Simulation summary

sX-LDA predicts that SrAgCu$_2$ in R$\bar{3}$m has a density of states within about 0.2 eV of the Fermi level of 0.332 states/eV per atom and a mean Fermi velocity of 8.006 10⁵ m/s.